DFT results

The reaction Si-CH3 + H2 → Si-H + CH4 of one molecule with one Si-CH3 bond in amorphous SiC:H with a hydrogen content of 42 at.% (simulation cell Si40C44H60) (at a representative 1.86 Å Si–C bond, with the attacked Si coordinated by 4 C, and the leaving C by 3 H and 1 Si at 107°, 113° and 114° to that bond) was studied in r²SCAN on r²SCAN+rVV10 geometries (remark: not checked against measurements; the glass is a bond-switching model), where its pre-reactive complex energy relative to the separated reactants (free molecule and empty glass) equals 0.06 eV.
Within r²SCAN+rVV10, the reaction Si-N + H2S → Si-SH + H-N of one molecule with one Si-N bond in a-SiCN:H (39 at.% H, Si36N22C28H54) (N bound to 3 Si is displaced from Si with 1 N and 3 C ligands, at a single representative 1.75 Å bond forming Si–N–Si angles of 119° and 143°) (remark: not checked against measurements; the glass is a bond-switching model) is found to have a pre-reactive complex energy relative to the separated reactants (free molecule and empty glass) of -0.22 eV.
Within rev-vdW-DF2 on r²SCAN+rVV10 geometries, the reaction Si-O + CH3OH → Si-OCH3 + H-O of one molecule with one Si-O bond in amorphous SiO2 (at one 1.62 Å bond picked as typical, with the attacked Si bonded to 4 O, and the leaving O to 2 Si at an angle of 142° to the bond) (remark: not checked against measurements; a learned potential made the glass) is found to have a pre-reactive complex energy relative to the separated reactants (free molecule and empty glass) of -0.43 eV.
The reaction Si-OH + H2O → Si-OH + H2O of one molecule with one Si-OH bond in amorphous SiO2 with one OH group to six Si (modelled as Si36O75H6) (at one 1.62 Å bond picked for a low transition state, with the attacked Si bonded to 4 O, and the leaving O to 1 H and 1 Si at an angle of 114° to the bond) was studied in PBE0-D3(BJ) on r²SCAN+rVV10 geometries (remark: not checked against measurements; the glass is a bond-switching model), where its pre-reactive complex energy relative to the separated reactants (free molecule and empty glass) equals -0.76 eV.
The reaction La-O + NH3 → La-NH2 + H-O of one molecule with one La-O bond in a-LaAlO3 (at one 2.37 Å bond picked for a low product, with the attacked La bonded to 6 O, and the leaving O to 4 La at angles of 96°, 115° and 138° to the bond) was studied in r²SCAN+rVV10 (remark: not checked against measurements; a learned potential made the glass; other bonds change too; the search is unsure in glasses with a metal), where its pre-reactive complex energy relative to the separated reactants (free molecule and empty glass) equals -0.92 eV.
Within r²SCAN+rVV10, the reaction B-O + HF → B-F + H-O of one molecule with one B-O bond in borophosphosilicate glass with three B and two P to 14 Si (modelled as Si28B6P4O75) (at one 1.37 Å bond picked for a low transition state, with the attacked B bonded to 3 O, and the leaving O to 1 B and 1 Si at an angle of 127° to the bond) (remark: not checked against measurements; the glass is a bond-switching model) is found to have a pre-reactive complex energy relative to the separated reactants (free molecule and empty glass) of -0.47 eV.
Within PBE0-D3(BJ) on r²SCAN+rVV10 geometries, the reaction Si-N + HF → Si-F + H-N of one molecule with one Si-N bond in amorphous SiBCN containing 8 atomic percent hydrogen (modeled as Si28B24N54C8H10) (single site selected for low E_TS, d(Si–N) = 1.8 Å, attacked Si bonded to 3 N + 1 C, leaving N to 3 Si, ∠Si–N–Si = 100° and 107° from this bond) (remark: not checked against measurements; the glass is a bond-switching model; this glass's gap and easiest reactions may be those of defects) is found to have a pre-reactive complex energy relative to the separated reactants (free molecule and empty glass) of -0.82 eV.
The reaction Hf-O + H2O → Hf-OH + H-O of one molecule with one Hf-O bond in amorphous Hf2Si2O5N2 (at one 1.89 Å bond picked as typical, with the attacked Hf bonded to 3 O and 2 N, and the leaving O to 1 Si and 1 Hf at an angle of 157° to the bond) was studied in r²SCAN on r²SCAN+rVV10 geometries (remark: not checked against measurements; a learned potential made the glass; the search is unsure in glasses with a metal), where its pre-reactive complex energy relative to the separated reactants (free molecule and empty glass) equals -0.27 eV.
The reaction Mg-O + H2O → Mg-OH + H-O of one molecule with one Mg-O bond in a-MgSiO3 (at one 1.97 Å bond picked for a low transition state and for a low product, with the attacked Mg bonded to 4 O, and the leaving O to 1 Si and 2 Mg at angles of 91° and 141° to the bond) was studied in r²SCAN on r²SCAN+rVV10 geometries (remark: not checked against measurements; a learned potential made the glass; other bonds change too; the search is unsure in glasses with a metal), where its pre-reactive complex energy relative to the separated reactants (free molecule and empty glass) equals -1.35 eV.
The reaction Si-O + HF → Si-F + H-O of one molecule with one Si-O bond in porous OSG (SiCOH) with CH3/Si = 2/3 (Si27C18O45H54 cell) (scission of one 1.64 Å bond chosen for its low-lying transition state, with 3 O and 1 C around the attacked silicon and 2 Si subtending 128° at the leaving oxygen) was studied in PBE0-D3(BJ) on r²SCAN+rVV10 geometries (remark: not checked against measurements; the glass is a bond-switching model), where its pre-reactive complex energy relative to the separated reactants (free molecule and empty glass) equals -0.26 eV.
Within r²SCAN+rVV10, the reaction Si-O + HCl → Si-Cl + H-O of one molecule with one Si-O bond in fluorinated silica glass (SiOF) at 7 at.% F (simulated as Si36F8O68) (at one 1.62 Å bond picked for a low product, with the attacked Si bonded to 1 F and 3 O, and the leaving O to 2 Si at an angle of 135° to the bond) (remark: not checked against measurements; the glass is a bond-switching model) is found to have a pre-reactive complex energy relative to the separated reactants (free molecule and empty glass) of -0.40 eV.
Within PBE0-D3(BJ) on r²SCAN+rVV10 geometries, the reaction Si-O + H2 → Si-H + H-O of one molecule with one Si-O bond in amorphous SiOCN containing 11 atomic percent hydrogen (modeled as Si40O40N18C10H14) (single typical site: bond length 1.63 Å, Si under attack with 3 O and 1 C neighbors, departing O with 2 Si neighbors and a bond angle of 160°) (remark: not checked against measurements; the glass is a bond-switching model) is found to have a pre-reactive complex energy relative to the separated reactants (free molecule and empty glass) of 0.19 eV.
Within r²SCAN+rVV10, the reaction Si-H + HF → Si-F + H2 of one molecule with one Si-H bond in silicon-rich a-SiN:H ([H] = 13 at.%, cell composition Si52N56H16) (for one reaction site picked to give a low-energy product, where H bonded to 1 Si is displaced from Si bonded to 1 H and 3 N, breaking a 1.49 Å bond) (remark: not checked against measurements; the glass is a bond-switching model) is found to have a pre-reactive complex energy relative to the separated reactants (free molecule and empty glass) of -0.24 eV.
The reaction Si-C + NH3 → Si-NH2 + H-C of one molecule with one Si-C bond in a-SiCN:H (21 at.% H, Si46N32C26H28) (scission of one 1.91 Å bond chosen for its low-energy product, with 2 N and 2 C around the attacked silicon and 1 H and 3 Si around the leaving carbon, whose other bonds lie 84°, 114° and 122° from it) was studied in PBE0-D3(BJ) on r²SCAN+rVV10 geometries (remark: not checked against measurements; the glass is a bond-switching model; this glass's gap and easiest reactions may be those of defects), where its pre-reactive complex energy relative to the separated reactants (free molecule and empty glass) equals 0.38 eV.
Within rev-vdW-DF2 on r²SCAN+rVV10 geometries, the reaction In-O + H2O → In-OH + H-O of one molecule with one In-O bond in a-InGaZnO4 (at one 2.09 Å bond picked as typical, with the attacked In bonded to 5 O, and the leaving O to 1 Ga, 1 Zn and 1 In at angles of 102° and 137° to the bond) (remark: not checked against measurements; a learned potential made the glass; other bonds change too; the search is unsure in glasses with a metal) is found to have a pre-reactive complex energy relative to the separated reactants (free molecule and empty glass) of -0.11 eV.
Within PBE0-D3(BJ) on r²SCAN+rVV10 geometries, the reaction Si-O + HCl → Si-Cl + H-O of one molecule with one Si-O bond in P-doped amorphous SiO2 (PSG) with eight Si atoms for every P atom (simulation cell Si32P4O74) (one representative site, d(Si–O) = 1.62 Å, ∠Si–O–Si = 141°, attacked Si bound to 4 O, leaving O to 2 Si) (remark: not checked against measurements; the glass is a bond-switching model) is found to have a pre-reactive complex energy relative to the separated reactants (free molecule and empty glass) of 0.14 eV.